DFT results

## the aqueous cleavage of the Si-H bond of Si(CH3)3-H (a cluster model of hydrogen-rich SiC or SiCO) by F⁻, 3 further explicit waters, etchant at 1 mol/L, an alternative to the lowest path found, associative path
PBE0-D3(BJ)/SMD//B3LYP-D4 results
remark: this method missed its lab check
activation free energy at 25 °C (largest rise from the reactants or any earlier minimum): 112.7 kJ mol⁻¹

## the aqueous cleavage of the Ge-Ge bond of GeH(GeH3)2-GeH3 (a cluster model of germanium) by water (helped by NH3), 3 further explicit waters, etchant at 1 mol/L, direct path with no adduct
r²SCAN-D4/SMD//B3LYP-D4 results
remark: this method missed its lab check; ωB97M-V's barriers for Ge and SiGe are far above those from measured etch rates
activation free energy at 25 °C (largest rise from the reactants or any earlier minimum): 128.4 kJ mol⁻¹
base-10 logarithm of the per-bond Eyring rate in s⁻¹ at 25 °C and an etchant concentration of 1 mol L⁻¹: -9.7

## hydrolysis of the silicon-oxygen (Si-O) bond of the SiO2 model cluster SiF3-OSiH3 in water, promoted by ethanoic acid, 1 M etchant, 3 more waters treated explicitly, associative channel
LC-ωPBE-D3(BJ)/SMD//B3LYP-D4 results
remark: this method missed its lab check
activation free energy at 25 °C (largest rise from the reactants or any earlier minimum): 28.0 kJ mol⁻¹
base-10 logarithm of the per-bond Eyring rate in s⁻¹ at 25 °C and an etchant concentration of 1 mol L⁻¹: 7.9

## wet-etch step in which aqueous HF2⁻ breaks the Si-H bond in silicon native oxide (modeled as the cluster Si(OSiH3)2(SiH3)-H), 1 M etchant, 3 more waters treated explicitly, associative channel
ωB97M-V/C-PCM//B3LYP-D4 results
remark: this method missed its lab check
activation free energy at 25 °C (largest rise from the reactants or any earlier minimum): 62.9 kJ mol⁻¹
base-10 logarithm of the per-bond Eyring rate in s⁻¹ at 25 °C and an etchant concentration of 1 mol L⁻¹: 1.8

## Sc–N bond cleavage in ScF2(H2O)-NHSc(OH)2(H2O) (a cluster model of ScN) by HCl in aqueous solution, explicit solvation by 3 extra waters, 1 molar etchant in preassociated form, bond from metal to entering group formed first
ωB97M-V/C-PCM//B3LYP-D4 results
remark: this method missed its lab check; the metal has fewer neighbors than in many solids, so may react far more easily than its film; the metal may hold too few waters; ωB97M-V's barriers on metals are below measured ones; forms with a further bridge, which can be much lower, were left out
activation free energy at 25 °C (largest rise from the reactants or any earlier minimum): 62.4 kJ mol⁻¹
decadic logarithm of the Eyring–Polanyi rate per bond in s⁻¹ at 25 °C with the pre-formed etchant complex at 1 mol dm⁻³: 1.9

## Si–O bond cleavage in Si(OH)2F-OSiH3 (a cluster model of SiO2) by H3PO4 in aqueous solution, no further explicit waters, etchant at 1 mol/L, associative path
LC-ωPBE-D3(BJ)/SMD//B3LYP-D4 results
remark: this method missed its lab check
activation free energy at 25 °C (largest rise from the reactants or any earlier minimum): 55.7 kJ mol⁻¹
base-10 logarithm of the per-bond Eyring rate in s⁻¹ at 25 °C and an etchant concentration of 1 mol L⁻¹: 3.0

## the aqueous cleavage of the Si-N bond of SiF3-N(CH3)SiH3 (a cluster model of SiCN) by water (helped by H3PO4), 3 further explicit waters, etchant at 1 mol/L, associative path
ωB97M-V/C-PCM//B3LYP-D4 results
remark: this method missed its lab check; ωB97M-V's Si-N barriers are far below those from measured etch rates
activation free energy at 25 °C (largest rise from the reactants or any earlier minimum): 49.1 kJ mol⁻¹
base-10 logarithm of the per-bond Eyring rate in s⁻¹ at 25 °C and an etchant concentration of 1 mol L⁻¹: 4.2

## Si-N bond scission by aqueous H3PO4 in SiF3-NHSiH3 (a model cluster for Si3N4), 1 M etchant, 4 more waters treated explicitly, associative channel
ωB97M-V/SMD//B3LYP-D4 results
remark: this method missed its lab check; another path, with a much lower barrier, may be taken instead; ωB97M-V's Si-N barriers are far below those from measured etch rates
activation free energy at 25 °C (largest rise from the reactants or any earlier minimum): 47.7 kJ mol⁻¹
base-10 logarithm of the per-bond Eyring rate in s⁻¹ at 25 °C and an etchant concentration of 1 mol L⁻¹: 4.4